Simulation summary

formula & case & method & remark & binding energy offset of the zinc 2p3/2 photoemission peak from the substrate's own peak [eV] \\
\hline
bare amorphous InGaZnO4 & surface Zn atom (bonded to 3 O, and to O of the adsorbate; 1.6 Å below the adsorbate-free surface's top heavy atom) beside intact adsorbed hexafluoroacetylacetone (enol), coverage 0.86 per nm² & PBEsol ΔSCF on r2SCAN+rVV10 geometries & its lab check passed, but had no case like this; one small patch, and a learned potential made the glass; at best metastable, as a reacted form is lower; a bond of the surface opens & 0.17 \\
ZnO(0001) (wurtzite, hydroxylated, 5.6 bridging OH/nm²) & surface Zn atom (bonded to 3 O, and to O of the adsorbate; 1.3 Å below the adsorbate-free surface's top heavy atom) beside intact adsorbed EtOH, 0.92 nm⁻² coverage & HSE06 ΔSCF on r2SCAN+rVV10 geometries & the slab has an unscreened polarization field; the slab's own field lowers the top's lines by roughly 0.2 eV against the substrate's; at best metastable, as a reacted form is lower; a bond of the surface opens & 0.52 \\